Calculated properties

Al3Au4Sc (R-3m) / DFT (r2SCAN) / electronic density of states at the Fermi level N(EF) 0.39 per eV per atom